compound	space group	case	theory	remark	result
amorphous 1:2:1 indium-gallium-zinc oxide	-	O atom (neighbours Ga at 1.92 Å (which has 4 O), In at 2.23 Å (4 O), In at 2.23 Å (6 O); 3.18 Å from the defect) at an O vacancy holding one H (charge 0; as H on metal; the missing O was bonded to 1 In and 2 Ga; nearest metals In at 1.5 Å, Ga at 1.8 Å, Zn at 2.3 Å, Ga at 2.8 Å and Zn at 3.7 Å)	LAK on r2SCAN geometries	not checked against measurements; a learned potential made the glass; this form is never the stable one in HSE06	¹⁷O Fermi contact term -40.1 MHz; smallest-magnitude principal value of the ¹⁷O hyperfine tensor -24.3 MHz; ¹⁷O hyperfine principal value (intermediate in magnitude) -24.9 MHz; principal ¹⁷O hyperfine coupling constant of largest magnitude -71.0 MHz
methylated amorphous SiO2 (a model of SiOCH), with 2.8 Si-CH3 and 1.4 OH per nm²	-	H2 adsorbed on a full inhibitor layer of (dimethylamino)trimethylsilane (bound by SiMe3(NMe2) + H* → SiC3H9* + C2H7N; 0.7 per nm²), 1.45 nm² cell	transition-state theory on r2SCAN+rVV10	this method missed its lab check on layers' densities and losses; one patch of a glass that a learned potential made; the slab may have a lower form	log₁₀ of the Arrhenius prefactor for desorption of the intact molecule, in s⁻¹, at 250 °C 11.3; common logarithm of k$_{des}$ in s⁻¹ for the molecularly adsorbed species leaving intact at 150 °C 12.0; common logarithm of k$_{des}$ in s⁻¹ for the molecularly adsorbed species leaving intact at 250 °C 11.9; common logarithm of k$_{des}$ in s⁻¹ for the molecularly adsorbed species leaving intact at 350 °C 11.8; common logarithm of k$_{des}$ in s⁻¹ for the molecularly adsorbed species leaving intact at 450 °C 11.7
free-standing (111) slab of monoclinic (P21/c) HfO$_2$ with 5 cation layers	-	O-to-N exchange at 3:2, 1× per face per 49 Å² cell	r2SCAN+rVV10	the same calculation in HSE06 missed its lab check; the k-mesh can miss a band edge	ionization energy from the bulk VBM averaged over both surfaces 6.64 eV
β-Si3N4(0001) with 6.0 NH2 and 6.0 NH per nm²	-	reaction N-SiH2(NEt2)* + NH3 → N-SiH2(NH2)* + HNEt2 (co-reactant's ligand exchange; following N-H* + SiH2(NEt2)2 → N-SiH2(NEt2)* + HNEt2; the grafted Si is bonded to one NH of the surface), 1.50 nm² cell	transition-state theory on ωB97M-V//r2SCAN+rVV10	r2SCAN+rVV10 missed its lab check on barriers	common logarithm of the rate constant in s⁻¹ for the adsorbed reactant to cross the barrier at 300 °C -1.2; common logarithm of the rate constant in s⁻¹ for the adsorbed reactant to cross the barrier at 400 °C 0.7
Ru in place of one N atom 0.8 Å below the N-terminated ε-TaN(10-11) surface	-	Ru relaxes off the site	rev-vdW-DF2	this method missed its lab check on pure metals	substitution energy (Ru taken from solid Ru, N returned to gaseous NH3 minus 3/2 H2) 2.04 eV; seg. energy (ref. like site at depth 4.8 Å, negative favors this site) -4.91 eV
IGZO (InGaZnO$_4$)	P2/m	zinc antisite on the indium site (ZnIn), Ga and Zn ordered in rows, charge +1, spin 1, on the In site with 6 O at a mean 2.19 Å, about Cs symmetry, nucleus: Zn with 4 O at 1.95 to 2.06 Å, 2.06 Å from the atom with the most spin, mean of 2 alike	DD-PBE0 on HSE06 geometries	the isotropic part lacks core polarization	isotropic hyperfine coupling constant of ⁶⁷Zn -18.0 MHz; axial component (A∥ − A$_{iso}$)/2 of the ⁶⁷Zn hyperfine tensor 2.66 MHz
bilayer H-MoTe$_2$ at 0° twist with one layer sliding from the AbA BcB to the AbA CaC configuration	-	under 4 GPa of vertical compressive stress, atomic planes lettered upward, capitals mark anions	r2SCAN+rVV10	not checked against measurements	cell parameter a (kept at the isolated-layer value) 3.536 Å; change in electrostatic potential difference across the slab (vacuum above minus vacuum below) 205.3 mV; switchable out-of-plane polarization P_2D (half the absolute change in dipole per area) 0.909 pC/m; E$_{barrier}$ for interlayer sliding 52.56 meV per unit cell; interlayer slip barrier per unit interface area 4.853 meV/Å^2; critical shear stress for interlayer sliding 1190 MPa
w-aluminum nitride	-	silicon dopant on a nitrogen site (SiN), overall spin moment 3 μB when the defect charge is +2, 2 μB when it is +1	DD-r2SCAN	the spin is unsure; such values missed their lab check	E$_{em}$ for electron capture at q = +2 (vertical, if radiative) 3.72 eV; Franck-Condon photoionization energy for electron release from charge +1 5.26 eV; classical (Franck-Condon) emission energy for radiative hole capture at charge +1 1.39 eV; vertical hole photoionization energy of the defect in charge state +2 2.92 eV
zinc-blende AlP	F-43m	O on P's site, charge +1, O relaxed off the site	DFT (r2SCAN)	-	smallest eigenvalue of the on-site force-constant matrix of O 5.9 eV/Å²; middle eigenvalue of the on-site force-constant matrix of O 11.2 eV/Å²; on-site force constant of O along the stiffest direction 11.2 eV/Å²
Mo(110), with half a layer of O in threefold hollows (2×1)	-	intact adsorbed H2O, coverage 0.89 per nm²	r2SCAN on r2SCAN+rVV10 geometries	-	Φ (with adsorbate) 4.47 eV
wurtzite GaN with Sc on 33.3% of the cation sites, with the dopants filling adjacent basal planes in turn	-	stress-free, Ga32Sc16N48 cell, single domain	hybrid DFT (HSE06)	not checked against measurements	piezoelectric coefficient e$_{33}$ 0.97 C/m2; piezoelectric coefficient e$_{31}$ -0.36 C/m2; piezoelectric coefficient e$_{15}$ -0.35 C/m2; effective piezoelectric stress coefficient e$_{31}$,f of a clamped film -0.74 C/m2
an isolated pair of neutral Cl and Mo atoms	-	lowest electronic state found, relative to the separate atoms	scalar-relativistic PBE0	not checked against measurements	interaction energy ΔE$_{int}$ at 0.25 Å 7755.9 eV; interaction energy ΔE$_{int}$ at 0.3 Å 5105.0 eV; interaction energy ΔE$_{int}$ at 0.35 Å 3559.3 eV; interaction energy ΔE$_{int}$ at 0.4 Å 2508.8 eV; interaction energy ΔE$_{int}$ at 0.45 Å 1785.1 eV; interaction energy ΔE$_{int}$ at 0.5 Å 1307.5 eV